| formula | case | theory | interatomic Br-Al distance in the activated complex (bond made by the reaction) [Å] | interatomic B-F distance in the activated complex (bond made by the reaction) [Å] | B-Br separation at the saddle point (bond broken in the reaction) [Å] | F-Al separation at the saddle point (bond broken in the reaction) [Å] | lower bound on the magnitude of the transition-state imaginary frequency [cm-1] |
|---|---|---|---|---|---|---|---|
| α-AlF3(01-12) at its sixfold site | ligand transfer F* + BBr3 → Br* + BFBr2, which hands Br to a top Al atom (originally bonded to 6 F), 1.92 nm² cell | r²SCAN+rVV10 | 3.45 | 1.32 | 3.43 | 2.69 | 24 |